Computed values

| Formula | Symmetry | Functional | Energy of mixing ΔE$_{mix}$ (reference states: Sr$_3$Pt and Sr$_3$Ag, both in space group R$\bar{3}$c) [meV per atom] |
|---|---|---|---|
| Sr6AgPt | R-3 | MACE-MPA-0 (machine-learned potential) | -9.059 |